We ran r²SCAN on HSE06 geometries on Ge on Ga's site next to a vacancy of N in wurtzite GaN (P63mc) (charge +1, spin 1/2, about C3v symmetry, nucleus: N with 4 Ga at 1.94 to 1.95 Å, 4.93 Å from the atom with the most spin, mean of 3 alike) (remark: in a test radical the isotropic part was over 25% off the all-electron value) and found that its isotropic ¹⁴N hyperfine coupling a is 16.3 MHz and its axial ¹⁴N hyperfine coupling b (A∥ = a + 2b) is 2.01 MHz.